Ta2TiSiC4 (P3m1), Sc_Ta center (site 1 of 2), 1 in every 8 substituted by PET-OMAD-S (machine-learned potential) -> ΔE_sub -0.3 eV
titanium trialuminide (TiAl3), (111)-oriented film, approximately 11 Å thick by LDA -> density of electronic states g(E) within roughly 0.2 eV on either side of the Fermi level 0.396 states/eV per atom
Ta6W5Mo (Immm), (010) surface plane, thickness t = 13.6 Å by HSE06 -> calculated energy band gap 0.0 eV
L12 TiPt3, Co_Pt center, 1 in every 24 substituted by PET-OMat-S (machine-learned potential) -> ΔE_sub 0.5 eV
Ti3Ru2Pt (P4/mmm), (101) surface, 5.9 Å film by HSE06 -> density of electronic states g(E) within roughly 0.2 eV on either side of the Fermi level 0.360 states/eV per atom
InGaSeTe (P3m1), 2D sheet, 2 ML by HSE06+D3 -> calculated energy band gap 0.9 eV
LaNi2Al3 (P6/mmm), Y substituting for La, 1 in 9 by PET-OMat-S (machine-learned potential) -> ΔE_sub -0.2 eV
Sr2MgS3 (P-3m1), (10-10) surface plane, thickness t = 10.5 Å by HSE06 -> E_surf 0.9 J m⁻²
AlB7N4P4 (Cm) by LDA -> density of electronic states g(E) within roughly 0.4 eV on either side of the Fermi level 0.089 states/eV per atom
ScRu6P4 (P-6m2), neutral Ru vacancy (11-fold site), 33-atom cell, from the pure elements by rMS-RPBEl (remark: doubtful: it includes the strain energy of another functional's geometry) -> formation enthalpy 1.7 eV
Sc14HfTi (Amm2), neutral Sc vacancy (site 1 of 7), 32-atom cell by PBEsol -> density of electronic states g(E) within roughly 0.4 eV on either side of the Fermi level 1.603 states/eV per atom
YFeGe (I4/mmm), (100) surface plane, thickness t = 6.0 Å by HSE06 -> calculated energy band gap 0.0 eV